compound & symmetry & case & functional & remark & result \\
\hline
ScPd₂Sb & I4/mmm & - & rev-vdW-DF2 & - & near-Fermi-level density of states (DOS, window half-width ≈ 0.2 eV) 0.225 states/eV per atom; average Fermi velocity 3.475 10⁵ m/s \\
YRhNi & Imma & - & vdW-DF-cx & - & near-Fermi-level density of states (DOS, window half-width ≈ 0.2 eV) 0.874 states/eV per atom \\
HfSnS₃Te & P3m1 & - & rVV10 & - & near-Fermi-level density of states (DOS, window half-width ≈ 0.2 eV) 0.374 states/eV per atom; G_H 13.34 GPa; Hill-averaged Young's modulus 35.33 GPa; elastic constant C11 92.00 GPa; elastic constant C12 32.80 GPa; elastic constant C13 14.41 GPa \\
Al₄LaY & F4̄3m & - & mBEEF & - & near-Fermi-level density of states (DOS, window half-width ≈ 0.2 eV) 0.614 states/eV per atom \\
Mn4HgSTe4 & R3m & - & BLYP & not the ground state & near-Fermi-level density of states (DOS, window half-width ≈ 0.2 eV) 0.528 states/eV per atom; degree of spin polarisation around E_F -71.88 %; max. atomic spin moment m_s 4.384 μB \\
Ti₂FeH₂ & I4/mmm & - & PBEsol & - & near-Fermi-level density of states (DOS, window half-width ≈ 0.2 eV) 0.275 states/eV per atom; G_H 84.65 GPa; Hill-averaged Young's modulus 219.7 GPa; elastic constant C11 358.3 GPa; elastic constant C12 70.86 GPa; elastic constant C13 116.3 GPa \\
Mn₂AlGe & I4mm & -1% uniaxial strain along [110] & r2SCAN & doubtful: the average over energy may be far from the value at the Fermi level itself, and can even change the other way & near-Fermi-level density of states (DOS, window half-width ≈ 0.2 eV) 0.583 states/eV per atom \\
Sn₂PbSi & P3m1 & on the lattice of Sn2GeSi & r2SCAN+SOC & - & near-Fermi-level density of states (DOS, window half-width ≈ 0.2 eV) 0.156 states/eV per atom \\
AgTaNb₂W₄ & C2/m & - & BEEF-vdW & - & near-Fermi-level density of states (DOS, window half-width ≈ 0.2 eV) 0.801 states/eV per atom \\
HgGaSSe & R3m & - & HSE06+D3(BJ) & - & near-Fermi-level density of states (DOS, window half-width ≈ 0.2 eV) 0.432 states/eV per atom \\
CaAg₃B & P6̄m2 & - & vdW-DF-C09 & - & near-Fermi-level density of states (DOS, window half-width ≈ 0.2 eV) 0.410 states/eV per atom \\
RhGeO₄ & Cmmm & +2% uniaxial strain along [010], other dimensions held & r2SCAN & - & near-Fermi-level density of states (DOS, window half-width ≈ 0.2 eV) 0.506 states/eV per atom; E_strain 6.786 meV per atom; applied uniaxial stress (σ > 0 for tension) 10.40 GPa \\
rock-salt cadmium oxide & - & - & v2-sregTM & - & near-Fermi-level density of states (DOS, window half-width ≈ 0.2 eV) 0.217 states/eV per atom; average Fermi velocity 2.093 10⁵ m/s \\
Ti₂VMoN₂ & Imm2 & -3% uniaxial strain along [001], other dimensions held & optPBE-vdW & - & near-Fermi-level density of states (DOS, window half-width ≈ 0.2 eV) 0.763 states/eV per atom; E_strain 8.543 meV per atom; applied uniaxial stress (σ > 0 for tension) -7.405 GPa \\
PtSe & R3m & +3% biaxial strain in the (0001) plane, other dimensions held & MS-B86bl & - & near-Fermi-level density of states (DOS, window half-width ≈ 0.2 eV) 0.508 states/eV per atom \\
ZrRh₂Li & P4/mmm & +1.2% shear strain between [110] and [001] & TPSS & - & near-Fermi-level density of states (DOS, window half-width ≈ 0.2 eV) 0.459 states/eV per atom; average Fermi velocity 5.031 10⁵ m/s; E_strain 0.489 meV per atom; τ 0.873 GPa \\